With r2SCAN+rVV10 on r2SCAN geometries, we obtain for the recoil ejection of HfF from the surface of a-HfO2, initially bare, with O swapped for 2 F at 2.5 nm⁻² (outward-normal kick to the whole HfF group, 2 Hf-O and 2 Hf-F bonds to the surface, Hf 1.83 Å below the highest atom, 1.19 nm² cell, 0 K) (remark: not checked against measurements; a learned potential made the glass) a ΔE for removal of neutral HfF to infinity (all atoms frozen) of 19.78 eV.
Calculations on Si on Y's site next to a vacancy of Y in cubic Y2O3 (Ia-3) (charge -1, spin 1/2, on the Y site with 6 O at a mean 2.28 Å and the Y site with 6 O at a mean 2.28 Å, about C1 symmetry, nucleus: O with 4 Y at 2.21 to 2.33 Å, 2.78 Å from the atom with the most spin) with DD-PBE0 on HSE06 geometries (remark: this charge is never the stable one) yield an isotropic ¹⁷O HFCC of -10.7 MHz, an anisotropic part b of the ¹⁷O hyperfine interaction (A∥ = a_iso + 2b) of -6.67 MHz, a ¹⁷O NQCC of 0.73 MHz and a spin-up minus spin-down electron count in the atom's Voronoi cell of 0.035 electrons.
Calculations on a V_As–H complex near the interface of Al2O3 with In-terminated InAs(001) (interface 1 (cation-terminated upper (001) face of InAs under Al2O3), 2.0 Å into InAs) with r²SCAN (remark: one site in one model; includes a wider rearrangement of the stack; the passivant doesn't stay bonded at the defect; its depth differs with its charge; not checked against measurements) yield a H binding energy at fixed charge state q = -2 (free-atom reference, positive = bound) of 3.99 eV.
With r2SCAN+rVV10, we obtain for a ferroelectric o-phase (Pca21) Hf0.5Zr0.5O2 (001) layer between two grounded O-terminated IrO2 (100) contacts (10 cation planes thick, ordered alloy, rutile IrO2 strained to fit the film, abrupt single-domain model, polarization counted from cubic fluorite, at the interface that the polarization points toward) (remark: not checked against measurements; the film became distorted at an interface; the film reconstructed here) an areal density of Zr(film)–O(electrode) contacts of 6.3 per nm², a minimum Zr(film)–O(electrode) interatomic distance d_min of 2.05 angstrom, an average length of interfacial contacts between Zr atoms of the film and O atoms of the electrode of 2.23 angstrom, an areal density of Hf(film)–Ir(electrode) contacts of 6.3 per nm², a minimum Hf(film)–Ir(electrode) interatomic distance d_min of 2.68 angstrom and an average length of interfacial contacts between Hf atoms of the film and Ir atoms of the electrode of 3.23 angstrom.